DFT results

With optB88-vdW, we obtain for Ru₃Nb₂TaGeSi₂ (Amm2) (remark: doubtful: it includes the strain energy of another functional's geometry) a formation energy of -0.5 eV/atom.